DFT results

[G0W0 with the Wannier-Mott model (from r2SCAN)] La3SiO2N3 (space group Fmm2) (remark: with the binding by the Wannier-Mott model): lowest direct exciton energy (G0W0+BSE) = 2.81 eV
[G0W0 with the Bethe-Salpeter equation (from r2SCAN)] C17H17O2N (space group P-1): lowest direct exciton energy (G0W0+BSE) = 3.97 eV, calculated exciton binding energy included in the optical gap = 1.34 eV, binding energy of the lowest-lying singlet exciton with one-shot GW energies = 1.34 eV
[G0W0 with the Bethe-Salpeter equation (from r2SCAN)] zircon-type HfSiO4: lowest direct exciton energy (G0W0+BSE) = 7.40 eV, calculated exciton binding energy included in the optical gap = 1.20 eV
[G0W0 with the Bethe-Salpeter equation (from r2SCAN)] Hf3SnO8 (space group P2): lowest direct exciton energy (G0W0+BSE) = 5.61 eV, calculated exciton binding energy included in the optical gap = 0.60 eV
[G0W0 with the Bethe-Salpeter equation (from r2SCAN)] double perovskite LiLa2SbO6: lowest direct exciton energy (G0W0+BSE) = 6.72 eV, calculated exciton binding energy included in the optical gap = 0.52 eV
[G0W0 with the Bethe-Salpeter equation (from r2SCAN)] Ca2Ni3O8 (space group C2/m): lowest direct exciton energy (G0W0+BSE) = 1.38 eV, calculated exciton binding energy included in the optical gap = 0.70 eV